Computed values

Q: What does ωB97M-V//ωB97X-D3(BJ) give for the gas-phase dissociation RhMeCl⁺ → RhMe⁺ + Cl (remark: not checked against measurements)?
A: The dissociation energy at 0 K is 2.24 eV.

Task: estimate the rev-vdW-DF2//r2SCAN+rVV10 result for the reaction Hf(MeCp)2Me(OMe) → C14H19HfO* + H* (by C-H scission; Hf(MeCp)2Me(OMe) = methoxo(methyl)bis(methylcyclopentadienyl)hafnium) at a full inhibitor layer of trimethoxy(propyl)silane (bound by Si(nPr)(OMe)3 → SiC5H13O2* + CH2O* + ½ H2; 2.0 per nm²) on bare W(110) (1.48 nm² cell) (remark: not checked against measurements; a product has no bond to the surface, and might desorb; the reference layer relaxed to a lower form).
Answer: reaction energy (from the separated reactants to the adsorbed products) 0.21 eV

Task: estimate the HISS result for an N dangling bond (backed by three Ga) near the interface of Si3N4 on the polar faces of GaN (0.9 Å into the GaN from interface 2, the N face, (000-1), of GaN against Si3N4, total charge 0, reaction: N-H → bare N + H on a nearby anion) (remark: one path at one site in one model; not checked against measurements).
Answer: forward barrier 0.62 eV, reverse barrier 0.46 eV and reaction energy (final less initial state) 0.16 eV

Q: What does TASK give for a Si dangling bond (backed by three Si, a centre of the Pb family) near the interface of nitrided SiO2 on Si(001) (1.0 Å deep in Si, measured from interface 1) (remark: one site in one model; the same calculation in HSE06 failed its lab check)?
A: The transition level above valence band of Si (0/-1) is 0.96 eV.

Q: What does PBEsol + dilute-defect thermodynamics with r2SCAN vibrations give for an aluminum vacancy (V_Al) in Al3Y (P63/mmc, No. 194) (remark: the same calculation in r2SCAN missed its lab check on diffusion in compounds)?
A: The log10 of the equilibrium concentration per lattice site at 400 °C (stoichiometric crystal) is -10.9, the log10 of the equilibrium concentration per lattice site at 400 °C (0.2 at.% excess Al) is -13.1 and the log10 of the equilibrium concentration per lattice site at 400 °C (0.2 at.% excess Y) is -7.6.

Task: estimate the LAK on r2SCAN geometries result for a Ga atom (with a share of the trapped electrons; neighbours O at 1.85, 1.88 and 1.91 Å; nearest metal Zn at 2.72 Å; 1.71 Å from the defect) at an O vacancy (charge 0; the missing O was bonded to 1 In, 1 Ga and 2 Zn; nearest metals Ga at 1.7 Å, Zn at 1.8 Å, Zn at 1.9 Å, In at 2.6 Å and Ga at 3.3 Å) in a-In–Ga–Zn–O with cation ratio In:Ga:Zn = 3:1:2 (remark: such values missed their lab check; a learned potential made the glass).
Answer: quadrupole coupling C_Q of ⁷¹Ga 11.4 MHz and field-gradient asymmetry η 0.50

Task: estimate the HISS result for V_O with 2 added H near the a-HfO2/a-In3GaZn2O8 interface (within non-crystalline In3GaZn2O8, 0.5 Å from interface no. 2) (remark: one site in one model; the glass itself may hold the carrier; the passivant doesn't stay bonded at the defect; the defect moves or rebonds away from this site; its depth differs with its charge; the same calculation in HSE06 missed its lab check).
Answer: transition level above valence band of amorphous In3GaZn2O8 (+4/+2) 2.99 eV

Task: estimate the harmonic transition-state theory on rev-vdW-DF2 result for the HCHO(a) → CH2(a) + O(a) step on the C49-TiSi2(021) slab terminated by Si (bulk cell with a < c < b) (remark: this method missed its lab check on barriers; the surface itself rearranges).
Answer: log10 of the forward rate constant in s⁻¹ (200 °C) 7.8, log10 of the forward rate constant in s⁻¹ (300 °C) 8.8 and log10 of the forward rate constant in s⁻¹ (400 °C) 9.5

Q: What does ωB97X-D3(BJ) give for the gas-phase protolysis Ir(acac)(CO)2 + HN(CH3)2 → Ir(N(CH3)2)(CO)2 + Hacac (Hacac: acetylacetone (enol), acac: acetylacetonate)?
A: The activation entropy at 298 K and 1 bar (from separated reactants, singlet path) is -166.9 J/(mol K) and the zero-point contribution to the activation enthalpy (from separated reactants, singlet path) is -1.8 kJ/mol.

Task: estimate the HISS result for nitrogen vacancy near the Si3N4/Si(001) interface (Δz = 0.1 Å into Si from interface 1, site with coordination 3 (all Si)) (remark: one site in one model; the same calculation in HSE06 missed its lab check).
Answer: effective correlation energy U (charge 0) 0.63 eV

Q: What does r2SCAN+rVV10 give for a C atom (bonded to O and 2 C) of intact adsorbed hexafluoroacetylacetone (enol) on a-InGaZnO4 (6.9 OH/nm²) (surface coverage 0.86 nm⁻²) (remark: one small patch, and a learned potential made the glass; the surface is metastable, as it has a lower form; at best metastable, as a reacted form is lower; a bond of the surface opens)?
A: The bond length C-O is 1.33 Å, the shortest bond length C-C is 1.33 Å, the longest bond length C-C is 1.51 Å and the height above the adsorbate-free surface's top heavy atom is 1.2 Å.

Task: estimate the RPBE-D3//r2SCAN+rVV10 result for Cr(CO)6 adsorbed on fluorinated α-Al2O3(0001), with 15.3 bridging F per nm² (coverage 0.73 per nm², intact) (remark: not checked against measurements).
Answer: adsorption energy (negative if bound) -0.37 eV

Task: estimate the DFT (r2SCAN) result for potassium incorporated on the silicon sublattice (K_Si) in zinc blende GeSi.
Answer: distance from the K atom to its nearest neighbour, Ge (charge +1) 2.74 Å, displacement of the K atom from the lattice site (charge +1) 1.29 Å, distance from the K atom to its nearest neighbour, Ge (charge 0) 2.76 Å, displacement of the K atom from the lattice site (charge 0) 1.34 Å, distance from the K atom to its nearest neighbour, Ge (charge -1) 2.77 Å and displacement of the K atom from the lattice site (charge -1) 1.34 Å

Q: What does hybrid DFT (HSE06) give for substitutional N on the O site in amorphous In-Ga-O (In:Ga = 1:1) (site-averaged value) (remark: a learned potential made the glass; not checked against measurements, and a related check on crystals missed)?
A: The reaction energy of filling the O vacancy (negative if favourable) (from ½N2, charge 0 when empty and -1 when filled, Fermi level at the conduction band minimum) is 0.35 eV and the reaction energy of filling the O vacancy (negative if favourable) (from ½N2, charge +2 when empty and -1 when filled, Fermi level at the conduction band minimum) is 0.23 eV.

Q: What does harmonic transition-state theory on RPBE//rev-vdW-DF2 give for the decomposition of surface-bound CH3CH(CH3)CH3 to surface-bound CH3C(CH3)CH3 and hydrogen adatom on Ru(10-11) (remark: the reactant is unbound in this method, so this means little)?
A: The log10 of the forward rate constant in s⁻¹ (200 °C) is 2.5, the log10 of the forward rate constant in s⁻¹ (300 °C) is 4.2 and the log10 of the forward rate constant in s⁻¹ (400 °C) is 5.4.

Q: What does DFT (LDA) give for polar orthorhombic (Pca21) ZrO2 with La on 12.5% of the cation sites and Nb on 12.5% of the cation sites (fully relaxed (zero stress), one Zr24La4Nb4O64 SQS realization, single ferroelectric domain, Voigt axes 1 ∥ long lattice vector and 3 ∥ P counted from fluorite) (remark: not checked against measurements)?
A: The elastic constant C11 is 278 GPa, the elastic constant C22 is 359 GPa, the elastic constant C33 is 347 GPa, the elastic constant C23 is 131 GPa, the elastic constant C13 is 93 GPa and the elastic constant C12 is 118 GPa.